Computed values

r2SCAN+rVV10 run on (101) face of α-cristobalite (SiO₂) bearing 4.9 single silanols (≡Si–OH) per square nanometre, reaction O-SiH2(NHtBu)* + NH2 → O-SiH(NHtBu)* + NH3 (hydrogen abstraction by a radical; following O-H* + SiH2(NHtBu)2 → O-SiH2(NHtBu)* + tBuNH2; the grafted Si is bonded to one O of the surface), 1.63 nm² cell (remark: not checked against measurements; depends by tenths of an eV on whether the radical is hydrogen-bonded; depends on whether the radical takes a hydrogen bond) finished: reaction barrier with respect to the adsorbed initial state = 0.44 eV, energy of the activated complex with the isolated reactants taken as zero = -0.08 eV, E_a,rev (from adsorbed products) = 1.36 eV, overall energy barrier including desorption (largest rise from any state to a subsequent one) = 0.66 eV